DFT results

Within r²SCAN+rVV10, La2AuAlTe5 in Cmc21 is found to have a Te 5s electron count per atom (filled states) of 1.7, an occupied Te 5s band centre relative to the VBM of -11.20 eV, a Te 5p electron count per atom (filled states) of 4.4 and an occupied Te 5p band centre relative to the VBM of -2.63 eV.